Simulation summary

S1 Te1 Zn2 (space group R3m), neutral vacant sulfur site (Va<sub>S</sub>) (site 2 of 2), supercell size: 32 atoms, reference: pure elements; r2SCAN+SOC (remark: doubtful: it includes the strain energy of another functional's geometry); defect formation energy: 3.92 eV
In1 Ti3 (space group Fm-3m), neutral nitrogen interstitial (N<sub>i</sub>), supercell of 32 atoms, under titanium-rich conditions; hybrid DFT (HSE06) (remark: doubtful: it includes the strain energy of another functional's geometry); defect formation energy: -2.40 eV
Cl2 O2 Pb2 Sr1 (space group C2/m), neutral vacant strontium site (Va<sub>Sr</sub>), supercell size: 28 atoms, reference: pure elements; r2SCAN+rVV10; defect formation energy: 8.37 eV
TiCl<sub>3</sub> (titanium(III) chloride) (space group C2/c), neutral vacant chlorine site (Va<sub>Cl</sub>) (site 3 of 3), supercell of 32 atoms, under titanium-rich conditions; rVV10; defect formation energy: 0.86 eV
YIrGe (space group Pnma), neutral Ir vacancy, 24-atom cell, from the pure elements; DFT-PBEsol; defect formation energy: 2.06 eV
In1 Nb3 (space group P4/mmm), neutral vacant niobium site (Va<sub>Nb</sub>) (14-fold site), supercell of 32 atoms, under niobium-rich conditions; SOGGA (remark: doubtful: it includes the strain energy of another functional's geometry); defect formation energy: 3.43 eV
C1 Ga1 Hf3 (space group Cmcm), neutral antisite hafnium on the gallium sublattice (Hf<sub>Ga</sub>), supercell size: 30 atoms, reference: pure elements; hybrid DFT (HSE06) (remark: doubtful: it includes the strain energy of another functional's geometry); defect formation energy: 3.07 eV
La1 Na1 Ni1 O6 W1 (space group P2<sub>1</sub>/m), neutral vacant oxygen site (Va<sub>O</sub>) (site 4 of 4), supercell size: 40 atoms, reference: pure elements; DFT-PBEsol (remark: doubtful); defect formation energy: 4.07 eV